Simulation summary

Q: What does r²SCAN give for the (100) face of As1 P1 Sr2 Zn1 in P2<sub>1</sub>/m (21.1 Å slab)?
A: The E<sub>surf</sub> is 0.43 J/m^2.